Computed values

Task: estimate the DFT-r2SCAN result for Ag<sub>2</sub>HgSnS<sub>3</sub>Se (space group Cm) (+2% uniaxial strain parallel to [010]).
Answer: volume 25.6 Å3/atom

Q: What does SevenNet-l3i5 (machine-learned potential) give for CoNiGeSi<sub>3</sub> (space group R3m) (+1.6% uniaxial strain parallel to [0001])?
A: The lowest optical-branch frequency at the BZ center (negative for an imaginary mode) is 88.74 cm-1.

Task: estimate the DFT-HSE06 result for NiPtAg<sub>2</sub>O<sub>4</sub> (space group P2/m) (-1.5% uniaxial strain parallel to [010]).
Answer: volume 12.7 Å3/atom

Task: estimate the SevenNet-0 (machine-learned potential) result for Be5S4Te (space group I-4m2).
Answer: elastic stiffness coefficient c<sub>44</sub> 50.28 GPa, ν<sub>VRH</sub> 0.275, polycrystalline longitudinal sound velocity 6.743 km s⁻¹, polycrystalline shear wave velocity 3.756 km s⁻¹ and elastic Debye temperature θ<sub>D</sub> 495.8 K